First-principles data

Y2ScRu (Pnma)
functional: DFT (r2SCAN)
atomic volume: 25 Å3/atom

HfZr5N5 (C2/m), Cl_i
functional: DFT (r2SCAN)
Cl-induced change in net cell magnetic moment (one atom added): 0.00 μ_B

Ag2ZnGeSeS3 (Cm)
functional: r2SCAN+rVV10
formation energy from the elements: -0.4 eV per atom

CaLaZn4 (Imm2)
functional: r2SCAN+rVV10
bulk modulus: 54 GPa

Y5AsSe4 (Immm)
functional: r2SCAN+rVV10
shear modulus: 43 GPa
elastic modulus (E): 112 GPa

LuNi (Pnma)
functional: DFT (r2SCAN)
bulk modulus: 96 GPa

hexagonal rhodium monoboride, (10-12) surface
functional: DFT (r2SCAN)
E_vac − E_F: 5.0 eV

Ni2Rh3 (C2/m)
functional: DFT (r2SCAN)
ρ: 11.20 g/cm³
decomposition energy ΔE_d (compound minus competing phases): 47 meV/atom
density of states at the Fermi energy: 1.28 per eV per atom

Y3Ge4 (Cmcm), (010) surface
functional: BEEF-vdW, on RPBE's structures
adsorption energy ΔE_O calculated with the BEEF-vdW functional: -1.62 eV

Zr4Ta2C5 (C2/m), (131) surface
functional: DFT (r2SCAN)
E_vac − E_F: 3.4 eV

LuAgSe2 (P212121)
functional: r2SCAN+rVV10
ρ: 7.80 g/cm³
decomposition energy ΔE_d (compound minus competing phases): 7 meV/atom
cohesive energy per atom: 4.64 eV per atom
experimental value: density = 7.64 g/cm³ (orthorhombic, AgErSe2 type, X-ray density)

AuIn24As7Se24 (P1)
functional: r2SCAN+rVV10
atomic volume: 29 Å3/atom

Na2CdSnS4 (I-4)
functional: DFT (r2SCAN)
ρ: 3.15 g/cm³
decomposition energy ΔE_d (compound minus competing phases): 27 meV/atom
cohesive energy per atom: 3.24 eV per atom

La3GaO6 (Cmc21)
functional: r2SCAN+rVV10
electron band mass: 0.70 m_0

HfTa2C2 (Immm), interstitial Co
functional: DFT (r2SCAN)
binding energy of a single interstitial Co atom: -2.55 eV
relaxation volume of one Co interstitial: 9.7 Å³
Co-induced change in net cell magnetic moment (one atom added): 0.00 μ_B

Y2HfN3 (P-3m1)
functional: DFT (r2SCAN)
bulk modulus: 204 GPa